Calculated properties

Task: estimate the LAK on r²SCAN geometries result for an In atom (bonded to 6 O; 3.79 Å from the defect) at an O vacancy (charge 0; the missing O was bonded to 1 In, 1 Ga and 1 Zn; nearest metals Zn at 2.2 Å, In at 2.2 Å, Ga at 2.6 Å, Zn at 3.2 Å and Zn at 3.3 Å) in InGaZnO4 in a low-density amorphous state at 5.53 g/cm³ (remark: such values missed their lab check, which had only other elements; a learned potential made the glass; it may ionize in a larger cell; the sign means little, as η is near 1).
Answer: quadrupole coupling constant C_Q of ¹¹⁵In 227 MHz

Q: What does HSE06 on r²SCAN geometries give for an In atom (with a share of the trapped electrons; neighbours O at 2.18, 2.22, 2.34, 2.35 and 2.51 Å; nearest metal Ga at 3.11 Å; 2.2 Å from the defect) at an O vacancy holding one H (charge -1; as H on metal; the missing O was bonded to 1 In and 2 Ga; nearest metals Ga at 1.9 Å, Ga at 2.0 Å, In at 2.2 Å, In at 3.1 Å and Ga at 3.2 Å) in amorphous In-Ga-O with In:Ga = 1:1 (remark: such values missed their lab check, which had only other elements; a learned potential made the glass; it may ionize in a larger cell; metals trap two of the electrons, and in HSE06 such forms are almost never as stable as charge +1)?
A: The quadrupole coupling constant C_Q of ¹¹⁵In is -206 MHz and the quadrupole asymmetry parameter η is 0.23.

Task: estimate the LAK on r²SCAN geometries result for an In atom (bonded to 5 O and 1 H; to 6 O without the defect; 2.24 Å from the defect) at an O vacancy holding one H (charge -1; as H on metal; the missing O was bonded to 4 In; nearest metals In at 1.7 Å, In at 2.2 Å, In at 2.3 Å, In at 2.6 Å and In at 3.7 Å) in amorphous 5:1:6 indium-gallium-zinc oxide (remark: such values missed their lab check, which had only other elements; a learned potential made the glass; it may ionize in a larger cell; metals trap two of the electrons, and in HSE06 such forms are almost never as stable as charge +1).
Answer: quadrupole coupling constant C_Q of ¹¹⁵In -172 MHz

Task: estimate the DFT (r2SCAN) result for an In atom (bonded to 4 O; 3.34 Å from the defect) at an O vacancy holding one H (charge +1; as H on metal; the missing O was bonded to 3 In and 1 Zn; nearest metals In at 1.9 Å, In at 2.5 Å, Zn at 2.6 Å, In at 2.7 Å and In at 3.3 Å) in amorphous 2:1:1 indium-gallium-zinc oxide (remark: such values missed their lab check, which had only other elements; a learned potential made the glass; includes a lasting rearrangement of the glass; the sign means little, as η is near 1).
Answer: quadrupole coupling constant C_Q of ¹¹⁵In -231 MHz and quadrupole asymmetry parameter η 0.94

Q: What does HSE06 on r²SCAN geometries give for an In atom (with a share of the trapped electrons; neighbours O at 2.08, 2.14, 2.23 and 2.28 Å; nearest metal In at 2.76 Å; 2.11 Å from the defect) at an O vacancy holding one H (charge -1; as H on metal; the missing O was bonded to 2 In and 1 Zn; nearest metals In at 1.6 Å, In at 2.1 Å, In at 2.2 Å, Zn at 2.6 Å and Zn at 3.1 Å) in amorphous 3:1:1 indium-gallium-zinc oxide (remark: such values missed their lab check, which had only other elements; a learned potential made the glass; it may ionize in a larger cell; metals trap two of the electrons, and in HSE06 such forms are almost never as stable as charge +1)?
A: The quadrupole coupling constant C_Q of ¹¹⁵In is -260 MHz and the quadrupole asymmetry parameter η is 0.06.

Task: estimate the HSE06 on r²SCAN geometries result for an In atom (bonded to 5 O; to 6 O without the defect; 2.57 Å from the defect) at an O vacancy (charge +2; the missing O was bonded to 4 In; nearest metals In at 2.2 Å, In at 2.5 Å, In at 2.6 Å, In at 2.6 Å and Zn at 2.9 Å) in amorphous In-Zn-O with In:Zn = 1:3 (remark: such values missed their lab check, which had only other elements; a learned potential made the glass).
Answer: quadrupole coupling constant C_Q of ¹¹⁵In 385 MHz

Q: What does DFT (r2SCAN) give for an In atom (bonded to 5 O; 3.78 Å from the defect) at an O vacancy holding one H (charge +1; as H on metal; the missing O was bonded to 3 In; nearest metals In at 2.0 Å, In at 2.2 Å, In at 2.5 Å, In at 3.2 Å and In at 3.7 Å) in amorphous In2O3 (remark: such values missed their lab check, which had only other elements; a learned potential made the glass)?
A: The quadrupole coupling constant C_Q of ¹¹⁵In is -304 MHz and the quadrupole asymmetry parameter η is 0.22.

Task: estimate the LAK on r²SCAN geometries result for an In atom (bonded to 5 O; 3.26 Å from the defect) at interstitial H (charge +1; as a hydroxyl; nearest metals In at 2.6 Å, In at 2.6 Å, In at 2.7 Å, In at 3.1 Å and In at 3.3 Å) in amorphous 3:1:2 indium-gallium-zinc oxide (remark: such values missed their lab check, which had only other elements; a learned potential made the glass; the sign means little, as η is near 1).
Answer: quadrupole coupling constant C_Q of ¹¹⁵In -171 MHz

Task: estimate the DFT (r2SCAN) result for an In atom (bonded to 5 O; 3.64 Å from the defect) at an O vacancy holding two H (charge +2; as one H on metal and a hydroxyl; the missing O was bonded to 3 In; nearest metals In at 1.8 Å, In at 2.3 Å, In at 2.3 Å, In at 3.2 Å and In at 3.6 Å) in amorphous 10:1:1 indium-gallium-zinc oxide (remark: such values missed their lab check, which had only other elements; a learned potential made the glass).
Answer: quadrupole coupling constant C_Q of ¹¹⁵In -232 MHz and quadrupole asymmetry parameter η 0.71

Q: What does DFT (r2SCAN) give for an In atom (bonded to 6 O; 2.73 Å from the defect) at interstitial H (charge +1; as a hydroxyl; nearest metals Zn at 2.4 Å, In at 2.5 Å, In at 2.6 Å, In at 2.7 Å and In at 2.7 Å) in amorphous 4:1:1 indium-gallium-zinc oxide (remark: such values missed their lab check, which had only other elements; a learned potential made the glass)?
A: The quadrupole coupling constant C_Q of ¹¹⁵In is 126 MHz and the quadrupole asymmetry parameter η is 0.76.

Task: estimate the LAK on r²SCAN geometries result for an In atom (with a share of the trapped electrons; neighbours O at 2.12, 2.16, 2.23, 2.29 and 2.41 Å; nearest metal In at 2.87 Å; 3.69 Å from the defect) at interstitial H (charge -1; as a hydroxyl; nearest metals Ga at 2.6 Å, In at 2.6 Å, Ga at 2.6 Å, In at 2.7 Å and Ga at 3.1 Å) in amorphous In-Ga-Zn oxide (In:Ga:Zn = 2:2:1) (remark: such values missed their lab check, which had only other elements; a learned potential made the glass; it may ionize in a larger cell; metals trap two of the electrons, and in HSE06 such forms are almost never as stable as charge +1; the sign means little, as η is near 1).
Answer: quadrupole coupling constant C_Q of ¹¹⁵In 203 MHz and quadrupole asymmetry parameter η 0.87